Simulation summary

1. Si2N2O (Cmc21), substitutional F impurity at the O site (FO), charge +1, Cs symmetry, atom: the defect's F, with 2 Si as neighbours: PBEsol at r²SCAN's lattice ω_E (stiffest axis, all other atoms clamped) 459 cm⁻¹
2. loss of one H atom from adsorbed CCHO to the Ru(10-15) surface, leaving CCO* and H*: r²SCAN+rVV10//rev-vdW-DF2 (remark: the same calculation in rev-vdW-DF2 missed its lab check) activation barrier relative to the adsorbed reactant 0.84 eV
3. gaseous B(SiH3)Cl2, name: dichloro(silyl)borane: ωB97X-D3(BJ) B–Si distance 2.017 angstrom, B(center)–Cl(ligand) distance 1.746 angstrom, chlorine–boron–chlorine angle 118 °, minimum Cl-B-Si angle 120 °, maximum Cl-B-Si angle 121 °
4. the aqueous cleavage of the Si-O bond of Si(OSiH3)3-OH (a cluster model of SiO2) by OH⁻, 3 further explicit waters, etchant at 1 mol/L, associative path: ωB97M-V/SMD//B3LYP-D4 (remark: this method missed its lab check) ΔE_elec of the reactant complex vs. separated reactants -94.0 kJ mol⁻¹, ΔE_elec of TS1 (Si–O formation, 2 H transfers) vs. separated reactants -33.3 kJ mol⁻¹, electronic energy ΔE of the addition intermediate referenced to the free reactants -98.1 kJ mol⁻¹, TS2 electronic energy referenced to the free reactants (Si-O bond-breaking step involving 2 H transfers) -32.3 kJ mol⁻¹, E_el(product complex) − E_el(separated reactants) -92.7 kJ mol⁻¹
5. 2D SnTe (monolayer, SnS prototype), -2% strain in the AC direction, ZZ lattice constant fixed, relaxed from a polar geometry: DFT (LDA) (remark: not checked against measurements; it has no polar well) armchair lattice constant 4.347 angstrom, lattice parameter in the zigzag direction 4.436 angstrom, thickness d (outermost atomic plane to outermost atomic plane) 3.15 angstrom, ferroelectric displacement of the metal atoms in the armchair direction -0.001 angstrom, σ_2D along the armchair direction (tensile > 0) -1.10 N/m, σ_2D along the zigzag direction (tensile > 0) -0.62 N/m
6. zinc-blende Ge0.5Si0.5 (F-43m), substitutional Ru impurity at the Si site (RuSi), ordered cell, neutral defect density 1e20 cm⁻³: PBEsol (partly with r²SCAN force constants) + T-matrix and Boltzmann transport (remark: the same calculation in r2SCAN missed its lab check; from a small supercell, whose images affect the defect strongly; the real, disordered material conducts heat much less well) mean inverse phonon lifetime at 0.5 THz from the defect mass difference alone 0.013 ns⁻¹, mean inverse phonon lifetime at 1 THz from the defect mass difference alone 0.25 ns⁻¹, mean inverse phonon lifetime at 1.5 THz from the defect mass difference alone 2.1 ns⁻¹, mean inverse phonon lifetime at 2 THz from the defect mass difference alone 23 ns⁻¹, mean inverse phonon lifetime at 3 THz from the defect mass difference alone 26 ns⁻¹, mean inverse phonon lifetime at 4 THz from the defect mass difference alone 19 ns⁻¹
7. a-Si3N4 with 4.3 NH2/nm² and 4.3 NH/nm², reaction NH2* + OctPO3H2 → C8H18O3P* + NH3 (OctPO3H2 = octylphosphonic acid), 2.33 nm² of surface per supercell: r²SCAN+rVV10 (remark: its edge-sharing tetrahedra may be unusually reactive; one patch of a glass that a learned potential made; other bonds change too; the slab has a lower form) Si–O bond length of the newly formed bond in the product 1.72 angstrom
8. reduced-density amorphous InGaZnO4 (ρ = 5.53 g cm⁻³), O atom (bonded to 1 In, 1 Ga and 2 Zn; 2.77 Å from the defect) at interstitial H (charge -1; as a hydroxyl; nearest metals Zn at 2.4 Å, Zn at 2.6 Å, In at 2.8 Å, Zn at 3.2 Å and In at 3.3 Å): LAK on r²SCAN geometries (remark: such values missed their lab check; a learned potential made the glass; metals trap two of the electrons, and in HSE06 such forms are almost never as stable as charge +1; the sign means little, as η is near 1) ¹⁷O quadrupole coupling C_Q (eQV_zz/h) -1.89 MHz
9. the gas-phase dissociative electron attachment e⁻ + Ni(CO)3(thf) → Ni(CO)3⁻ + THF, thf: tetrahydrofuran: ωB97M-V//ωB97X-D3(BJ) (remark: not checked against measurements) thermochemical threshold at 0 K -0.52 eV
10. Si_Hf at the head-to-tail 90° (011) DW in o-Hf0.5Zr0.5O2 (Pca21), a twin that exchanges b and c, by the operation (a,c,b), cations ordered in planes that alternate along a, charge 0, defect at (0, 0, 0) of the non-polar parent's cell, one defect per 75 Å² of wall: r²SCAN+rVV10 (remark: not checked against measurements; the wall slides freely from some places; the wall is held partway through a step, so it depends on the defects' spacing) defect–wall interaction energy, with attraction counted as positive 0.566 eV
11. Al7BN8 (Cm), Na on B's site, an ordered alloy: r²SCAN with HSE06 band edges (remark: a further charge may be stable) maximum stable charge state, q_max -1 e, lowest stable defect charge state -2 e
12. the gas-phase dissociation ZrClBr2⁻ → ZrClBr + Br⁻: ωB97M-V//ωB97X-D3(BJ) (remark: not checked against measurements; a ground state's spin is unsure) E_diss at 0 K 2.77 eV
13. TaH2 (Fm-3m), at the r2SCAN equilibrium geometry: DFT-r2SCAN average Fermi velocity 6.33 ×10⁵ m/s
14. the gas-phase ion-pair formation e⁻ + Si2Me6 → SiMe2(SiMe3)⁺ + CH3⁻ + e⁻: CCSD(T)//ωB97X-D3(BJ) (remark: not checked against measurements) thermochemical threshold at 0 K 9.82 eV
15. amorphous Ga2O3, O atom (bonded to 4 Ga; 3.90 Å from the defect) at interstitial H (charge -1; as H on metal; nearest metals Ga at 1.5 Å, Ga at 2.9 Å, Ga at 2.9 Å, Ga at 3.0 Å and Ga at 3.0 Å): DFT-r2SCAN (remark: such values missed their lab check; a learned potential made the glass; usually not the lowest form at this charge; includes a lasting rearrangement of the glass) ¹⁷O quadrupole coupling C_Q (eQV_zz/h) -2.50 MHz, asymmetry parameter of the nuclear quadrupole interaction 0.83
16. wet-etch step in which aqueous OH⁻ breaks the W-O bond of the WO3 cluster model WO2(OH)-OWO2OH, 1 further explicit water, etchant at 1 mol/L, hydrolysis: PBE0-D3(BJ)/SMD//B3LYP-D4 (remark: this method missed its lab check; the change with temperature is unreliable; the metal has fewer neighbors than in many solids, so may react far more easily than its film; the metal may hold too few waters; with so few waters the separated reactants lie too high, so the etchant seems too reactive; ωB97M-V's barriers on metals are below measured ones; forms with a further bridge, which can be much lower, were left out) log10 of the per-bond transition state theory rate in s⁻¹ at 80 °C in 1 M etchant 10.6